DFT results

## Ni segregated at the Σ5 (310)[001] symmetric tilt grain boundary in fcc Rh, one solute atom per 0.91 nm²
r2SCAN results
remark: not checked against measurements
FS segregation energy with the solute staying at the site exposed by cleavage, substitutional site in bulk Rh as zero (negative = bound): -0.06 eV